At the PBEsol level, C solute in an interstitial site of the asymmetric Σ17 (61.9°) (1 -5 5)/(-7 -1 1) grain boundary of bcc Mo (64 sites prescreened with a machine-learned potential, this one at rank 27 from the most stable, 0.71 solute atoms per square nanometre) (remark: not checked against measurements) shows a binding energy relative to the solute's most stable bulk Mo site, negative when bound of -0.93 eV.